First-principles data

DFT (r2SCAN) gives B replacing Si at the coincidence interface between tetragonal MoSi2 (110) and body-centred cubic Ta (110) (A = 1.06 nm² per solute, coincidence lattice of 3:7 surface meshes, azimuthal rotation 24.7°, Ta strained by 1.4% and -3.1%) (remark: not checked against measurements; an idealized interface, with no sites tried inside the Ta; the conductor would break within itself first) a ΔE_seg (substitutional in bulk MoSi2 → Ta fracture surface, negative means binding) of -0.73 eV.